DFT results

Ga7AlP8 in P-4m2, -1.2% biaxial strain in the (001) plane / MACE-MPA-0 (machine-learned potential) / strain energy E_s: 2.265 meV/atom / half-trace of the in-plane stress tensor (compression negative): -1.459 GPa